Within r2SCAN, an In atom (bonded to 5 O; 2.49 Å from the defect) at an O vacancy holding one H (charge -1; as H on metal; the missing O was bonded to 2 In and 2 Zn; nearest metals Zn at 1.8 Å, Zn at 2.0 Å, In at 2.3 Å, In at 2.7 Å and Zn at 3.4 Å) in amorphous In-Zn oxide (In:Zn = 1:5) (remark: such values missed their lab check, which had only other elements; a learned potential made the glass; it may ionize in a larger cell; metals trap two of the electrons, and in HSE06 such forms are almost never as stable as charge +1) is found to have a ¹¹⁵In NQCC (C_Q) of 292 MHz and a quadrupolar asymmetry parameter ηQ of 0.30.
Within r2SCAN, an In atom (bonded to 5 O; to 6 O without the defect; 3.30 Å from the defect) at interstitial H (charge -1; as H on metal; nearest metals In at 1.9 Å, In at 2.0 Å, Ga at 2.7 Å, In at 3.1 Å and Zn at 3.2 Å) in a-In–Ga–Zn–O with cation ratio In:Ga:Zn = 2:3:1 (remark: such values missed their lab check, which had only other elements; a learned potential made the glass; usually not the lowest form at this charge; includes a lasting rearrangement of the glass) is found to have a ¹¹⁵In NQCC (C_Q) of -197 MHz and a quadrupolar asymmetry parameter ηQ of 0.56.
Within HSE06 on r²SCAN geometries, an In atom (with a share of the trapped electrons; neighbours O at 2.13, 2.13 and 2.18 Å; nearest metal Ga at 2.60 Å; 2.73 Å from the defect) at interstitial H (charge -1; as a hydroxyl; nearest metals In at 2.7 Å, In at 2.7 Å, In at 2.7 Å, In at 2.8 Å and Ga at 3.1 Å) in amorphous In-Ga-Zn oxide (In:Ga:Zn = 3:1:1) (remark: such values missed their lab check, which had only other elements; a learned potential made the glass; metals trap two of the electrons, and in HSE06 such forms are almost never as stable as charge +1; includes a lasting rearrangement of the glass) is found to have a ¹¹⁵In NQCC (C_Q) of -440 MHz and a quadrupolar asymmetry parameter ηQ of 0.25.
Within LAK on r²SCAN geometries, an In atom (bonded to 5 O; 3.89 Å from the defect) at an O vacancy holding two H (charge 0; as two H on metals; the missing O was bonded to 1 In, 2 Ga and 1 Zn; nearest metals Ga at 1.7 Å, Zn at 1.8 Å, In at 2.2 Å, Ga at 3.1 Å and In at 3.7 Å) in a-In–Ga–Zn–O with cation ratio In:Ga:Zn = 2:1:1 (remark: such values missed their lab check, which had only other elements; a learned potential made the glass) is found to have a ¹¹⁵In NQCC (C_Q) of -190 MHz.
Within HSE06 on r²SCAN geometries, an In atom (bonded to 6 O; 3.51 Å from the defect) at an O vacancy (charge +2; the missing O was bonded to 2 In and 1 Ga; nearest metals In at 2.2 Å, In at 2.2 Å, Ga at 2.9 Å, In at 3.1 Å and Ga at 3.2 Å) in amorphous ternary oxide containing indium and gallium in a mole ratio of 2 to 1 (remark: such values missed their lab check, which had only other elements; a learned potential made the glass) is found to have a ¹¹⁵In NQCC (C_Q) of 157 MHz.
An In atom (bonded to 4 O and 1 H; to 5 O without the defect; 2.37 Å from the defect) at an O vacancy holding one H (charge +1; as H on metal; the missing O was bonded to 4 In; nearest metals In at 2.0 Å, In at 2.3 Å, In at 2.4 Å, In at 2.8 Å and In at 4.0 Å) in amorphous In2O3 was studied in r2SCAN (remark: such values missed their lab check, which had only other elements; a learned potential made the glass), where its ¹¹⁵In NQCC (C_Q) equals -234 MHz and its quadrupolar asymmetry parameter ηQ equals 0.19.
Within LAK on r²SCAN geometries, an In atom (bonded to 6 O; to 5 O without the defect; 2.68 Å from the defect) (the lower in coupling of 2 such) at interstitial H (charge -1; as a hydroxyl; nearest metals Zn at 2.6 Å, Zn at 2.6 Å, In at 2.7 Å, In at 2.7 Å and Zn at 3.0 Å) in amorphous ternary oxide containing indium and zinc in a mole ratio of 1 to 1 (remark: such values missed their lab check, which had only other elements; a learned potential made the glass; it may ionize in a larger cell; metals trap two of the electrons, and in HSE06 such forms are almost never as stable as charge +1; includes a lasting rearrangement of the glass) is found to have a ¹¹⁵In NQCC (C_Q) of -169 MHz.
An In atom (with a share of the trapped electrons; neighbours O at 2.09, 2.10, 2.22 and 2.26 Å; nearest metal Ga at 2.68 Å; 2.65 Å from the defect) at interstitial H (charge -1; as a hydroxyl; nearest metals Ga at 2.4 Å, Zn at 2.4 Å, In at 2.7 Å, Ga at 3.0 Å and Ga at 3.0 Å) in a-In–Ga–Zn–O with cation ratio In:Ga:Zn = 1:3:2 was studied in HSE06 on r²SCAN geometries (remark: such values missed their lab check, which had only other elements; a learned potential made the glass; metals trap two of the electrons, and in HSE06 such forms are almost never as stable as charge +1), where its ¹¹⁵In NQCC (C_Q) equals 373 MHz and its quadrupolar asymmetry parameter ηQ equals 0.52.
Within r2SCAN, an In atom (bonded to 6 O; 3.22 Å from the defect) at an O vacancy with one H 3.3 Å away (charge -1; as H on metal; the missing O was bonded to 3 In and 1 Zn; the metals nearest to the vacant site are In at 1.7 Å, In at 2.1 Å, In at 2.5 Å, In at 2.7 Å and Zn at 3.7 Å) in amorphous In-Ga-Zn oxide (In:Ga:Zn = 3:1:2) (remark: such values missed their lab check, which had only other elements; a learned potential made the glass; it may ionize in a larger cell; metals trap two of the electrons, and in HSE06 such forms are almost never as stable as charge +1) is found to have a ¹¹⁵In NQCC (C_Q) of 174 MHz and a quadrupolar asymmetry parameter ηQ of 0.64.
Within r2SCAN, an In atom (bonded to 5 O; 2.85 Å from the defect) at interstitial H (charge +1; as a hydroxyl; nearest metals In at 2.5 Å, Zn at 2.5 Å, Zn at 2.8 Å, In at 2.9 Å and In at 3.0 Å) in amorphous In-Ga-Zn oxide (In:Ga:Zn = 3:2:1) (remark: such values missed their lab check, which had only other elements; a learned potential made the glass) is found to have a ¹¹⁵In NQCC (C_Q) of -325 MHz and a quadrupolar asymmetry parameter ηQ of 0.61.
Within LAK on r²SCAN geometries, an In atom (bonded to 5 O; to 6 O without the defect; 2.08 Å from the defect) at an O vacancy with one H 2.7 Å away (charge -1; as H on metal; the missing O was bonded to 3 In and 1 Zn; the metals nearest to the vacant site are In at 1.5 Å, In at 2.1 Å, Zn at 2.2 Å, In at 2.4 Å and In at 3.7 Å) in amorphous In-Zn oxide (In:Zn = 2:1) (remark: such values missed their lab check, which had only other elements; a learned potential made the glass; it may ionize in a larger cell; metals trap two of the electrons, and in HSE06 such forms are almost never as stable as charge +1) is found to have a ¹¹⁵In NQCC (C_Q) of 148 MHz.
Within LAK on r²SCAN geometries, an In atom (bonded to 5 O; 3.91 Å from the defect) at an O vacancy (charge 0; the missing O was bonded to 2 In and 2 Zn; nearest metals Zn at 1.6 Å, Zn at 1.7 Å, In at 2.0 Å, In at 2.3 Å and Ga at 3.3 Å) in amorphous In-Ga-Zn oxide (In:Ga:Zn = 5:1:3) (remark: such values missed their lab check, which had only other elements; a learned potential made the glass; the structure isn't a minimum in HSE06) is found to have a ¹¹⁵In NQCC (C_Q) of 236 MHz.
An In atom (bonded to 6 O at 2.09 to 2.31 Å) (the lower in coupling of 2 such) in a-In–Ga–Zn–O with cation ratio In:Ga:Zn = 10:1:1 (pristine structure from quench run 5) was studied in LAK on r²SCAN geometries (remark: such values missed their lab check, which had only other elements; a learned potential made the glass), where its ¹¹⁵In NQCC (C_Q) equals -170 MHz.
An In atom (bonded to 6 O; 3.61 Å from the defect) at an O vacancy (charge +2; the missing O was bonded to 1 In and 3 Zn; nearest metals Zn at 1.6 Å, Zn at 2.2 Å, Zn at 2.2 Å, In at 3.2 Å and In at 3.3 Å) in amorphous In-Zn oxide (In:Zn = 1:2) was studied in LAK on r²SCAN geometries (remark: such values missed their lab check, which had only other elements; a learned potential made the glass; includes a lasting rearrangement of the glass), where its ¹¹⁵In NQCC (C_Q) equals -118 MHz.
Within LAK on r²SCAN geometries, an In atom (bonded to 6 O; 3.68 Å from the defect) at an O vacancy holding one H (charge +1; as H on metal; the missing O was bonded to 3 Ga; nearest metals Ga at 1.7 Å, Ga at 2.1 Å, Ga at 2.2 Å, Ga at 3.4 Å and Ga at 3.6 Å) in amorphous ternary oxide containing indium and gallium in a mole ratio of 1 to 5 (remark: such values missed their lab check, which had only other elements; a learned potential made the glass; the structure isn't a minimum in HSE06) is found to have a ¹¹⁵In NQCC (C_Q) of 91 MHz.
Within r²SCAN with semicore states, an In atom (bonded to 6 O at 2.09 to 2.30 Å) in amorphous ternary oxide containing indium and gallium in a mole ratio of 1 to 2 (pristine structure from quench run 6) (remark: such values missed their lab check, which had only other elements; a learned potential made the glass) is found to have a ¹¹⁵In NQCC (C_Q) of 117 MHz.